[DFT (PBEsol)] cubic AsGa: incompressibility = 70 GPa [expt.: bulk modulus 74.8 GPa (single crystal, 300 K, from single-crystal elastic constants)]
[DFT (PBEsol)] orthorhombic GaIn2Sb3 in Imm2, #44: incompressibility = 45 GPa
[DFT (PBEsol)] Mg4N in Pm-3m: incompressibility = 65 GPa
[MACE-MPA-0+D3(BJ) (machine-learned potential)] orthorhombic MnSe in Cmc21, #36 (remark: doubtful): incompressibility = 42 GPa
[MACE-MPA-0 (machine-learned potential)] tetragonal NiSi2Zr in P4/mmm, #123: incompressibility = 162 GPa
[PET-MAD-S 1.6 (machine-learned potential)] In4AsSb3 in P-4m2: incompressibility = 46 GPa
[DFT-LDA] greenockite (CdS): incompressibility = 67 GPa [expt.: bulk modulus 61.5 GPa]
[DFT (PBEsol)] tetragonal BrCaPSr in P4/mmm, #123: incompressibility = 42 GPa
[rev-vdW-DF2] SnBrI in P3m1, on the lattice of PbBrI: incompressibility = 12 GPa
[PET-OMAD-S (machine-learned potential)] SrCaCd4P4 in C2/m: incompressibility = 56 GPa
[PET-OMat-S (machine-learned potential)] monoclinic CoPtRu2Si8 in P2/m, #10: incompressibility = 158 GPa
[MACE-MPA-0 (machine-learned potential)] LuIn2GaO6 in P-6m2, on the lattice of ScIn2GaO6: incompressibility = 184 GPa
[PET-OMat-S (machine-learned potential)] HfMoSi2C4 in P3m1: incompressibility = 182 GPa
[MACE-MPA-0 (machine-learned potential)] RuTaO4 in Cmmm: incompressibility = 200 GPa
[r2SCAN meta-GGA] fluorite CdF2 in Fm-3m, #225: incompressibility = 115 GPa [expt.: bulk modulus 106 GPa]
[PET-OMat-S+D3(BJ) (machine-learned potential)] trigonal Br2V in P-3m1, #164, on the lattice of VI2: incompressibility = 6 GPa